First-principles data

Q: What does BLYP give for SnGe7Si4 in P3m1?
A: The computed band gap is 0.00 eV.

Q: What does r2SCAN meta-GGA give for Sn2O in P-3m1?
A: The computed band gap is 0.00 eV.

Q: What does HSE06 hybrid DFT give for trigonal LaNi₂As₂ in P3̄m1, #164?
A: The computed band gap is 0.00 eV.

Task: estimate the HSE06 hybrid DFT result for monoclinic HfMo₂PtS₈ in C2/m, #12.
Answer: computed band gap 0.00 eV